reaction Ir(CH2CHCHCH2)(Cp)* → Ir(CH2CHCHCH2)* + (Cp)* on Ir(211) precovered with 1.6 (Cp) per nm², lateral cell area: 1.82 nm²; RPBE//rev-vdW-DF2 (remark: the barrier may be too high, as the path starts above the reactants' lowest state; DFT didn't follow the whole path); activation barrier from the adsorbed reactant: 2.55 eV; energy of the transition state relative to the gas-phase reactant: 1.07 eV
the reaction CH3OH* → CH2OH* + H* on Mo(110) precovered with 1.8 CH2CHCHCH2 per nm², 1.12 nm² cell; optB88-vdW//rev-vdW-DF2 (remark: the same calculation in rev-vdW-DF2 missed its lab check on clean surfaces' barriers; the layer has a lower arrangement that the search missed); activation barrier from the adsorbed reactant: 0.85 eV; reverse activation barrier from the separately adsorbed products: 1.46 eV; energy of the transition state less that on the clean surface, both relative to the gas: 0.18 eV
reaction SiN(CH3)2* → N(CH3)2* + Si* on Sc/Si-terminated ScSi(010) (axes c < a < b); optB88-vdW//rev-vdW-DF2 (remark: the same calculation in rev-vdW-DF2 missed its lab check); activation barrier from the adsorbed reactant: 0.33 eV
splitting of adsorbed CO2 into adsorbed CO and one oxygen adatom on the silicon-terminated (210) face of HfSi (axis lengths b < c < a); RPBE//rev-vdW-DF2; activation barrier from the adsorbed reactant: 1.10 eV; energy of the transition state relative to the gas-phase reactant: 0.52 eV